Computed values

RPBE predicts that the Σ3 (111)[1-10] symmetric tilt grain boundary in bcc Mo (elongated normal to the grain boundary at 0 K with transverse dimensions constrained, 30-site bicrystal of least width 4.5 Å, boundaries separated by 14 Å, 450 eV plane-wave cutoff, strain based on the clean bicrystal's length, positive values tensile) has a normal stress (at 0% strain) of -0.8 GPa, a normal stress (at 3% strain) of 7.9 GPa, a normal stress (at 6% strain) of 15.0 GPa, a normal stress (at 9% strain) of 20.7 GPa, a normal stress (at 12% strain) of 25.3 GPa and a normal stress (at 15% strain) of 29.1 GPa. RPBE gives a perfect crystal of fcc Cu ((310) planes pulled apart along their normal at 0 K, in-plane lattice constrained, no shear, smallest repeat cell with slip ruled out, positive for tension) a normal stress (at 0% strain) of -0.2 GPa, a normal stress (at 3% strain) of 4.5 GPa, a normal stress (at 6% strain) of 8.2 GPa, a normal stress (at 9% strain) of 11.0 GPa, a normal stress (at 12% strain) of 13.1 GPa and a normal stress (at 15% strain) of 14.7 GPa.